Simulation summary

Crystal & Symmetry & Case & Theory & Remark & Result \\
\hline
rock salt MgO & - & vacancy–titanium complex (Va$_{O}$–Ti$_{Mg}$) & HSE06 & Ti_Mg–v_O(+4) may not be converged; shallow levels aren't counted & most positive stable charge state 4 e \\
ferroelectric orthorhombic HfO$_2$ & - & magnesium–fluorine complex (Mg$_{Hf}$–F$_{O}$) & HSE06 & the host may rearrange around F_O–Mg_Hf(+2); a lower state of F_O–Mg_Hf(+2) may be missing; shallow levels aren't counted & most positive stable charge state 2 e \\
m-ZrO$_2$ & - & scandium–aluminum complex (Sc$_{Zr}$–Al$_{Zr}$) & HSE06 & the host may rearrange around Al_Zr–Sc_Zr(0); shallow levels aren't counted & most positive stable charge state 0 e \\
β-Ga2O3 & C2/m & In on Ga's site next to interstitial O & HSE06 & the host may rearrange around In_Ga–O_i(+2); shallow levels aren't counted & most positive stable charge state 2 e \\
c-Si & - & antimony–carbon complex (Sb$_{Si}$–C$_{Si}$) & HSE06 & shallow levels aren't counted & most positive stable charge state 1 e; lower limit of the stable charge-state range -1 e \\
ZrSiO4 & I41/amd & interstitial H & HSE06 & shallow levels aren't counted & most positive stable charge state 1 e; lower limit of the stable charge-state range -1 e \\
wurtzite GaN & P6$_3$mc, hexagonal & germanium–carbon complex (Ge$_{Ga}$–C$_{N}$) & HSE06 & shallow levels aren't counted & most positive stable charge state 1 e; lower limit of the stable charge-state range 0 e \\
α-quartz GeO2 & P3121 & Al on Ge's site next to Al on Ge's site & HSE06 & the host may rearrange around Al_Ge–Al_Ge(+1); a lower state of Al_Ge–Al_Ge(+1) may be missing; shallow levels aren't counted & most positive stable charge state 1 e \\